First-principles data

* Pb-alloyed CaTiO3 perovskite with 6 Pb on the Ca sublattice per 8 formula units, single SQS, fully relaxed, space group Pmm2, pseudocubic a ≤ b ≤ c: PBEsol (remark: the same calculation in r2SCAN+rVV10 missed its lab check; functionals give different forms of the perovskite cell; the cell is polar, so this may be a frozen ferroelectric's response) soft-mode frequency along the a axis 91 cm^-1, soft-mode frequency along the b axis 106 cm^-1, frequency of the c-polarised soft phonon 128 cm^-1, soft-mode fraction of the ionic dielectric constant along a 0.22, soft-mode fraction of the ionic dielectric constant along b 0.18, relative weight of the soft mode in the phonon part of the permittivity (E ∥ c) 0.10
* perovskite (BaZrO3)_8 cell with Ga occupying 1 and Ta occupying 1 of the Zr positions, lowest-energy config. found, stress = 0, SG P4/m, pseudocubic a ≤ b ≤ c: r2SCAN+rVV10 (remark: this method missed its lab check; its symmetry isn't settled) soft-mode frequency along the a axis 121 cm^-1, soft-mode frequency along the b axis 118 cm^-1, frequency of the c-polarised soft phonon 118 cm^-1, soft-mode fraction of the ionic dielectric constant along a 0.53, soft-mode fraction of the ionic dielectric constant along b 0.28, relative weight of the soft mode in the phonon part of the permittivity (E ∥ c) 0.28